First-principles data

According to B2GP-PLYP-D3(BJ)//ωB97X-D3(BJ), gaseous SnF4(OH2) (name: aquatetrafluorotin) (remark: not checked against measurements) has a vertical ionization energy of 14.16 eV, a vertical electron affinity of 0.81 eV, an adiabatic electron affinity (the anion is in loosely held pieces) of 2.25 eV and an anion vertical detachment energy (the anion is in loosely held pieces) of 4.53 eV.
According to ωB97M-V//ωB97X-D3(BJ), gaseous RuF2 (name: ruthenium difluoride) (remark: not checked against measurements) has a vertical ionization energy of 10.50 eV, an adiabatic ionization energy of 10.29 eV, a vertical electron affinity of 1.91 eV, an adiabatic electron affinity of 2.02 eV and an anion vertical detachment energy of 2.10 eV.
At the B2GP-PLYP-D3(BJ)//ωB97X-D3(BJ) level, gaseous IrCl2Br (name: bromodichloroiridium) (remark: not checked against measurements) shows a vertical ionization energy of 9.37 eV and a vertical electron affinity of 3.13 eV.
According to ωB97M-V//ωB97X-D3(BJ), gaseous NFBr (name: bromofluoronitrogen) (remark: not checked against measurements) has a vertical ionization energy of 10.66 eV, an adiabatic ionization energy of 10.38 eV, a vertical electron affinity of 1.31 eV and an adiabatic electron affinity (the anion is in loosely held pieces) of 1.92 eV.
According to r2SCAN-D4//ωB97X-D3(BJ), gaseous MoF5(SH) (name: pentafluoro(sulfanyl)molybdenum) (remark: not checked against measurements) has a vertical ionization energy of 10.99 eV, an adiabatic ionization energy (the cation is rearranged) of 10.38 eV, a vertical electron affinity of 2.82 eV, an adiabatic electron affinity of 3.70 eV and an anion vertical detachment energy of 3.93 eV.
According to r2SCAN-D4//ωB97X-D3(BJ), gaseous Si(OMe)3(OCH2CF3) (name: trimethoxy(2,2,2-trifluoroethoxy)silane) (remark: not checked against measurements) has a vertical ionization energy of 9.63 eV and an adiabatic ionization energy of 9.22 eV.
According to CCSD(T)//ωB97X-D3(BJ), gaseous SiH2(NMe2)2 (name: bis(dimethylamino)silane) (remark: not checked against measurements) has a vertical ionization energy of 8.37 eV and an adiabatic ionization energy of 7.69 eV.
According to r2SCAN-D4//ωB97X-D3(BJ), gaseous Sn(SiMe3)Cl3 (name: trichloro(trimethylsilyl)tin) (remark: not checked against measurements) has a vertical ionization energy of 9.38 eV, an adiabatic ionization energy of 8.81 eV, an adiabatic electron affinity of 1.69 eV and an anion vertical detachment energy of 3.09 eV.